Crystal & Space group & System & Theory & Remark & Substitution energy [eV] \\
\hline
NbMoS$_{4}$ & Cm & bismuth incorporated on the sulfur sublattice (site 1 of 4), 1 in 24 & PET-MAD-S 1.6 (machine-learned potential) & doubtful: it includes the strain energy of another functional's geometry & 2.00 \\
CoNi$_{2}$Si$_{6}$ & P$\bar{3}$m1 & germanium incorporated on the silicon sublattice (next to 3 Co, 1 Ni and 6 Si), 1 in 24 & DFT (PBE) & doubtful: it includes the strain energy of another functional's geometry & 0.76 \\
GeSnO$_{4}$ & Cmmm & indium incorporated on the germanium sublattice, 1 in 4 & PET-OMat-S (machine-learned potential) & - & 1.91 \\
Zr3C2N & P-31m & O substituting for C (site 1 of 3), 1 in 12 & SevenNet-l3i5 (machine-learned potential) & - & -4.07 \\